Calculated properties

## ordered Ga0.5Al0.5N [No. 8], (010) slab, 6.3 Å thick layer
MACE-MPA-0+D3(BJ) (machine-learned potential) results
surface energy: 2.23 J/m2

## Pb3SeTe2 [No. 139], (110) slab, 9.5 Å thick layer
PBE+rVV10L results
remark: doubtful: it includes the strain energy of another functional's geometry
surface energy: 0.33 J/m2

## ZnCd2S2Se [No. 119], (100) slab, 6.1 Å thick layer
r2SCAN+D4 results
remark: doubtful: it includes the strain energy of another functional's geometry
surface energy: 0.55 J/m2

## alpha-quartz SiO2 [P3221], (0001) surface, 9.1 Å film
PBEsol results
surface energy: 2.38 J/m2
measured: SiO2 (quartz, P3121): mean surface energy = 0.78 J/m² (powder)

## CdMgSSe [P3m1], (11-20) surface, 4.2 Å film
MACE-MPA-0 (machine-learned potential) results
surface energy: 0.30 J/m2

## thorite (ThSiO4), (110) slab, 10.1 Å thick layer
r2SCAN+D4 results
surface energy: 1.39 J/m2

## β-Ga2O3 [C2/m], (100) surface, 18.2 Å film
PBEsol results
remark: doubtful: it includes the strain energy of another functional's geometry
surface energy: 0.67 J/m2

## PtPd2 [I4/mmm], (001) surface, 17.8 Å film
EAM (force field) results
surface energy: 1.39 J/m2

## Al4Mg [No. 12], (001) slab, 12.5 Å thick layer
PET-OMAD-S (machine-learned potential) results
surface energy: 1.16 J/m2

## ScAuO2 [No. 194], (10-10) slab, 13.9 Å thick layer
WC results
remark: doubtful: it includes the strain energy of another functional's geometry
surface energy: 0.92 J/m2

## Ti2SnN3Br [P4/mmm], (110) surface, 8.6 Å film
PBE results
remark: doubtful: it includes the strain energy of another functional's geometry
surface energy: -0.59 J/m2

## GeSb2Te4 [No. 166], (10-11) slab, 3.7 Å thick layer
PW91 results
remark: doubtful: it includes the strain energy of another functional's geometry
surface energy: 0.32 J/m2

## Pt2SSe2Te [No. 8], (010) slab, 5.7 Å thick layer
PBE results
remark: doubtful: it includes the strain energy of another functional's geometry
surface energy: 0.81 J/m2

## cubic BAs [No. 216], (110) slab, 11.8 Å thick layer
PBEsol results
surface energy: 1.70 J/m2

## Y2O2Se [No. 164], (11-20) slab, 7.7 Å thick layer
PBE results
surface energy: 0.97 J/m2

## ferroelectric TaLiO3 [No. 161], (11-20) slab, 10.4 Å thick layer
revPBE results
remark: doubtful: it includes the strain energy of another functional's geometry
surface energy: 1.05 J/m2

## zinc-blende HgSe [No. 216], (110) slab, 8.8 Å thick layer
PBEsol results
surface energy: 0.19 J/m2

## Al4Ag3 [No. 12], (100) slab, 5.7 Å thick layer
EAM (force field) results
surface energy: 1.06 J/m2

## alpha-Co, (0001) slab, 18.1 Å thick layer
EAM (force field) results
surface energy: 2.31 J/m2
measured: Co (β (HCP), P63/mmc): mean surface energy = 2.1 J/m²

## AlNbTiC [No. 186], (11-20) slab, 7.7 Å thick layer
r2SCAN results
remark: doubtful: it includes the strain energy of another functional's geometry
surface energy: 2.68 J/m2

## CoFeB [No. 46], (010) slab, 7.5 Å thick layer
PBEsol results
surface energy: 3.57 J/m2

## SnPbGe2 [Pmn21], (100) surface, 4.4 Å film
r2SCAN+D3(BJ) results
remark: doubtful: it includes the strain energy of another functional's geometry
surface energy: 0.68 J/m2

## delta-WN [P-6m2], (11-20) surface, 5.7 Å film
PBE results
surface energy: 1.64 J/m2

## ZnCdNCl [No. 160], (11-20) slab, 6.9 Å thick layer
MACE-MPA-0 (machine-learned potential) results
surface energy: 0.27 J/m2